Simulation summary

[HSE] Nb2TaVGe4Sb4 in I4mm: calculated band gap = 0.0 eV
[HSE] Ba2 S2 Se2 Ta1(0 0 1) slab in I4/mmm, tetragonal, 16.1 Å thin film (remark: doubtful: it includes the strain energy of another functional's geometry): surface energy = 0.2 J/m²
[BEEF-vdW] Ba1 Ca1 Mn2 O5 in P4/mmm, tetragonal, neutral missing Mn atom, simulation box of 36 atoms (remark: not the ground state): density of states within about 0.4 eV of the Fermi level = 0.183 states/eV per atom, spin polarisation near the Fermi level = 88.94 %, net spin moment of the cell = 25 μB, largest spin moment on one atom = 3.636 μB
[r²SCAN] Au1 Cl2 K1(1 0 0) slab in C2/m, monoclinic, 12.2 Å thin film: ionization potential = 6.5 eV
[HISS] Cd1 Hg4 S6 Zn1(0 1 0) slab in Cm, monoclinic, 12.2 Å thin film: electron affinity = 4.6 eV
[GGA-PBEsol] Cu1 La3 O6(1 1 0) slab in P2/m, monoclinic, 9.5 Å thin film: surface energy = 0.7 J/m²
[LDA] Al2 Ga5 N8 Sc1 in Cm, monoclinic, neutral missing N atom (site 4 of 8), 32-atom simulation cell, with respect to the elemental phases (remark: doubtful: it includes the strain energy of another functional's geometry): formation energy = 5.0 eV
[HSE] triclinic IrTe2 in P-1, (001) surface, 8.5 Å film (remark: doubtful: it includes the strain energy of another functional's geometry): surface energy = 0.7 J/m²
[GGA-PBEsol] Cu1 Zr8(0 0 1) slab in I4/mmm, tetragonal, 8.4 Å thin film: surface energy = 1.6 J/m²
[PET-MAD-S 1.6 (machine-learned potential)] Cr1 Mo1 N4 W2 in P-6m2, hexagonal, neutral missing N atom (next to 3 Cr and 3 W), 32-atom simulation cell, with respect to the elemental phases: formation energy = 1.3 eV
[WC] Al2 Au2 La1 Zn1(11-20) slab in P-3m1, trigonal, 6.6 Å thin film: density of states within about 0.2 eV of the Fermi level = 0.656 states/eV per atom
[WC] Fe1 Ni5(1 1 0) slab in P4/mmm, tetragonal, 6.9 Å thin film (remark: doubtful: it includes the strain energy of another functional's geometry): surface energy = 2.6 J/m²